Simulation summary

## GaPd<sub>5</sub>Zr (P4/mmm), under uniaxial strain of -2% in the [001] direction
r2SCAN+SOC results
volume: 16.0 Å3/atom